Simulation summary

## cubic Ca₃WO₆ in Ia-3
r²SCAN results
formation energy: -3.01 eV per atom
experiment: Ca3WO6 (P21/c): formation enthalpy -2930.5 kJ/mol (298 K)

## tetragonal CsNbN₂ (112) surface in I-42d
r²SCAN results
remark: may be polar
surface energy: 1.36 J/m²

## GaSb3O6 in P-1
r²SCAN results
shear modulus: 21 GPa
Young's modulus: 51 GPa

## PdCu3As in P21/m
r²SCAN results
calculated band gap: 0.00 eV

## orthorhombic B₂AsP (210) surface in Pna2₁
r²SCAN results
surface energy: 1.49 J/m²

## orthorhombic SrYRh₂ in Pmmn
GGA-PBEsol results
density: 6.67 g/cm³
energy above competing phases: 178 meV/atom
states at Fermi level: 0.83 per eV per atom

## triclinic Cs₁₁La₁₃N₂Se₃S₂₀ in P1, neutral La vacancy (V_La), La-rich
r²SCAN results
formation energy: 4.15 eV

## perovskite KTaO₃
GGA-PBEsol results
density: 7.03 g/cm³
energy above competing phases: -79 meV/atom
experiment: density 7.012 g/cm³ (cubic perovskite)